First-principles data

crystal	case	functional	Zr-O distance (bond to the leaving group) [Å]	magnitude of the imaginary frequency [cm-1]
the second transition state in the aqueous cleavage of the Zr-O bond of Zr(OH)3-OZr(OH)3 (a cluster model of ZrO2) by acetic acid	3 further explicit waters, etchant at 1 mol/L, a path on which the metal first binds the new group; at this point: H transfer	B3LYP-D4/C-PCM	2.379	746
third transition state (TS3) in the mechanism by which HF breaks the Zr–O bond of Zr(OH)₂F-OZr(OH)₃ (a cluster representing ZrO₂) in water	3 further explicit waters, etchant at 1 mol/L, a path on which the metal first binds the new group; at this point: Zr-O breaks	B3LYP-D4/C-PCM	3.222	62